{"compound": "isolated Ta adatom on Al(111) under 1.5% biaxial tensile strain", "method": "transition-state theory on RPBE with r²SCAN+rVV10's prefactor", "remark": "not checked against measurements; the adatom is metastable, as it's lower once it enters or rearranges the surface; the prefactor is assumed, and may be tenfold off", "rate per path of exchange with a surface atom (25 °C) [s⁻¹]": 5.2e+10}
{"compound": "individual Pd atom on the (100) surface of Au", "method": "transition-state theory on PBEsol with r²SCAN+rVV10's prefactor", "remark": "the same calculation in r2SCAN+rVV10 missed its lab check on barriers; the prefactor is assumed, and may be tenfold off", "rate per path of exchange with a surface atom (25 °C) [s⁻¹]": 270000, "rate per path of exchange with a surface atom (100 °C) [s⁻¹]": 7e+06, "rate per path of exchange with a surface atom (250 °C) [s⁻¹]": 2.9e+08, "rate per path of exchange with a surface atom (400 °C) [s⁻¹]": 2.3e+09}